## amorphous In-Ga-Zn-O (In:Ga:Zn = 2:3:1), O atom (bonded to 1 In and 2 Ga; 2.71 Å from the defect) at an O vacancy holding one H (charge +1; as H on metal; the missing O was bonded to 2 In and 1 Ga; nearest metals Ga at 1.9 Å, In at 1.9 Å, In at 2.5 Å, Ga at 2.9 Å and Zn at 3.0 Å)
r2SCAN results
remark: such values missed their lab check; a learned potential made the glass
C_Q(¹⁷O): 5.97 MHz
asymmetry parameter of the nuclear quadrupole interaction: 0.15

## Cr at the Ru(0001)/TiN(111) coincidence interface with Ti-terminated TiN, substituting on the most compressed Ru site, one solute atom per 1.01 nm², matched at 16:13 surface cells, rotated by 13.9°, TiN strained by 0.3% and 0.3%
r2SCAN results
remark: not checked against measurements; an idealized interface, with no sites tried inside the TiN
ΔE_seg (bulk Ru substitutional reference, negative = exothermic segregation): -0.09 eV

## transition state of the gas-phase silylation Ni(CH2CHCH2)Cp + Si2Cl6 → Ni(SiCl3)Cp + SiCl3CH2CHCH2, step 2 of 2 on the singlet surface
ωB97X-D3(BJ) results
imaginary frequency ν‡ (absolute value): 114 cm-1
Ni–Si bond length (additional bond between the reactants): 2.43 Å
Mayer bond order for the additional inter-reactant Ni-Si bond: 0.40
C–Si bond length (additional bond between the reactants): 2.90 Å
Mayer bond order for the additional inter-reactant C-Si bond: 0.13
net Hirshfeld charge on the first reactant moiety: 0.13 e

## rutile GeO2:Sn (P42/mnm) with Sn_Ge on 2.08% of Ge sites, 7.5×10²⁰ cm⁻³, without spin-orbit coupling, periodic arrangement of neutral dopant atoms, undoped bulk r2SCAN cell dimensions
r2SCAN results
remark: not checked against measurements
conduction band velocity normalized to the undoped band's at the level one electron per dopant would reach (corrected for the dopant array's band folding): 1
unfolded conduction-band spectral weight at the Fermi level expected for one electron per dopant: 99 %
Sn-derived fraction of the conduction band (CB) at the nominal Fermi level for one electron per impurity: 0.8 %
projected weight of the undoped conduction band on the atom to be replaced, at the level one electron per dopant would reach: 1.2 %

## dissociation of adsorbed Al(CH3O)I2 into adsorbed AlI2 and CH3O on the Al-terminated (110) surface of D0₂₃ ZrAl3
RPBE//rev-vdW-DF2 results
remark: this method puts whole depositions too far uphill
ΔEr (each adsorbed species calculated separately): 0.16 eV

## cobalt disilicide (No. 225), (111) cleavage with Pd replacing Co atoms at the fracture plane, fluorite prototype, 2.05 Pd/nm² or 1 per 4 primitive cells in the plane, uncharged cell, cleavage between planes with d = 1.53 Å, Si outermost on both fracture surfaces
r2SCAN results
remark: not checked against measurements
change in relaxed cleavage energy per palladium atom (energy of segregation from the crystal to the cleaved surface, negative means embrittlement): -0.67 eV
relative change in relaxed work of separation with respect to the pure crystal: -6.5 %
relaxed cleavage energy (sum over both faces): 3.14 J/m^2

## the reaction Ir(acac)3* → Ir(CH3C(O)CC(CH3)O)(acac)2* + H* on Ir(111) precovered with 3.7 NH per nm², 1.61 nm² cell, acac: acetylacetonate
r2SCAN+rVV10//rev-vdW-DF2 results
remark: the same calculation in rev-vdW-DF2 missed its lab check on clean surfaces' barriers; the layer has a lower arrangement that the search missed; the layer rearranges into a higher form than its reference, and a lower one may exist; the search may have missed a lower arrangement of the layer
Ea from the adsorbed reactant: 0.65 eV

## aqueous-phase oxidation of Si(GeH3)(OH)2-GeH3 (a model cluster for SiGe) with H2O2 at the Si-Ge bond, 1 extra explicit H2O, 1 M etchant, multistep oxidation
PBE0-D3(BJ)/SMD//B3LYP-D4 results
remark: this method missed its lab check; the change with temperature is unreliable; ωB97M-V's barriers for Ge and SiGe are far above those from measured etch rates
log10 of the Eyring rate constant per bond (s⁻¹) at 80 °C and 1 M etchant: -3.8